DFT results

Compound	Space group	System	Functional	Remark	a_iso(¹⁷O) [MHz]	Anisotropic ¹⁷O hyperfine coupling constant b (A∥ = a + 2b) [MHz]	eQV_zz/h at the ¹⁷O nucleus [MHz]	Voronoi spin population of the atom [electrons]
tetragonal SrTiO3	I4/mcm, tetragonal	substitutional Ru impurity at the Ti site, charge +2, spin 1, about C1 symmetry, nucleus: O with 1 Ti at 1.96 Å, 1 Ru at 1.97 Å and 2 Sr at 2.72 to 2.76 Å, 1.97 Å from the atom with the most spin	DD-PBE0 on HSE06 geometries	some of the distortion may be the host's own	-0.82	3.74	-4.30	0.090